Simulation summary

When the pre-reaction complex of the gas-phase protolysis W(OH)Cl4 + H2O → W(OH)2Cl3 + HCl (multiplicity = 2) is calculated with PBE0-D3(BJ)//ωB97X-D3(BJ) (remark: not checked against measurements; strong spin-orbit coupling is left out), the relative enthalpy at 298 K (vs. separated reactants) is -61.6 kJ mol⁻¹.
When the product complex of the gas-phase protolysis Co(EtCp)2 + CH3OH → Co(CH3O)(EtCp) + EtCpH (doublet; EtCpH: 1-ethylcyclopentadiene) is calculated with PBE0-D3(BJ)//ωB97X-D3(BJ) (remark: not checked against measurements), the relative enthalpy at 298 K (vs. separated reactants) is 48.2 kJ mol⁻¹.
We ran PBE0-D3(BJ)//ωB97X-D3(BJ) on the reactant complex of the gas-phase reaction Ru(dmpd)2 + C6H5OH → Ru(OC6H5)(dmpd) + Hdmpd (singlet; second reactant: a molecular model of a phenolic hydroxyl; surface modeled: an oxidised carbon mask, or a resist; Hdmpd: 2,4-dimethyl-1,3-pentadiene, dmpd: 2,4-dimethylpentadienyl) (remark: not checked against measurements) and found that its relative enthalpy at 298 K (vs. separated reactants) is -34.7 kJ mol⁻¹.
We ran PW6B95-D3(BJ)//ωB97X-D3(BJ) on the product complex of the gas-phase protolysis Sc(MeCp)3 + CH3OH → Sc(CH3O)(MeCp)2 + MeCpH (singlet; MeCpH: 1-methylcyclopentadiene) (remark: not checked against measurements) and found that its relative enthalpy at 298 K (vs. separated reactants) is -81.4 kJ mol⁻¹.
When an intermediate of the gas-phase ligand exchange WH(O)2Cl + AlH3 → WH2(O)2 + AlH2Cl (singlet, whose only reacting bonds are the old W-Cl and the new W-H) is calculated with ωB97M-V//ωB97X-D3(BJ) (remark: not checked against measurements), the relative enthalpy at 298 K (vs. separated reactants) is -169.0 kJ mol⁻¹.
We ran PW6B95-D3(BJ)//ωB97X-D3(BJ) on the reactant complex of the gas-phase oxidative addition Rh(C2H4)Cp + PH3 → RhH(C2H4)(PH2)Cp (singlet) (remark: not checked against measurements) and found that its relative enthalpy at 298 K (vs. separated reactants) is -158.3 kJ mol⁻¹.
When the prereactive complex in the gas-phase abstraction reaction of Br atoms with Al(CH3)2Cl forming Al(CH2)(CH3)Cl and HBr (multiplicity = 2) is calculated with PW6B95-D3(BJ)//ωB97X-D3(BJ) (remark: not checked against measurements), the relative enthalpy at 298 K (vs. separated reactants) is -123.1 kJ mol⁻¹.
We ran ωB97M-V//ωB97X-D3(BJ) on an intermediate in the gas-phase formation of ScBr2Cl and BBrCl2 from ScBr3 and BCl3 via ligand exchange (singlet state, old and new bonds both present) (remark: not checked against measurements) and found that its relative enthalpy at 298 K (vs. separated reactants) is -51.0 kJ mol⁻¹.
We ran ωB97M-V//ωB97X-D3(BJ) on the product complex of the gas-phase abstraction Ni(tmeda)Cl2 + F → Ni(CH3N(CH3)CH2CHN(CH3)CH3)Cl2 + HF (doublet; tmeda: tetramethylethylenediamine) (remark: not checked against measurements; spin-contaminated) and found that its relative enthalpy at 298 K (vs. separated reactants) is -233.2 kJ mol⁻¹.
We ran ωB97M-V//ωB97X-D3(BJ) on the reactant complex of the gas-phase ligand exchange MoH2(EtCp)2 + Zn(C2H5)2 → MoH(C2H5)(EtCp)2 + ZnH(C2H5) (singlet) (remark: not checked against measurements) and found that its relative enthalpy at 298 K (vs. separated reactants) is -52.0 kJ mol⁻¹.
When the post-reaction complex of the gas-phase protolysis Al(N(CH3)2)3 + N2H4 → Al(N(CH3)2)2(NH2NH) + HN(CH3)2 (multiplicity: singlet) is calculated with PW6B95-D3(BJ)//ωB97X-D3(BJ) (remark: not checked against measurements), the relative enthalpy at 298 K (vs. separated reactants) is -111.1 kJ mol⁻¹.
When the reactant complex of the gas-phase abstraction SiH(N(CH3)2)3 + Cl → Si(N(CH3)2)3 + HCl (doublet) is calculated with r2SCAN-D4//ωB97X-D3(BJ) (remark: not checked against measurements), the relative enthalpy at 298 K (vs. separated reactants) is -112.2 kJ mol⁻¹.